Simulation summary

## rutile GeO₂, Co in an interstitial position
r²SCAN with HSE06 band edges results
remark: a lower state may be missing; an unsure finite-size correction; such peaks were too low in GaN
emission peak if radiative (electron capture at charge +3): 0.86 eV

## YAG (Y3Al5O12) (space group Ia-3d), Ag on Y's site
r²SCAN with HSE06 band edges results
remark: such peaks were too low in GaN
emission peak if radiative (electron capture at charge -1): 2.07 eV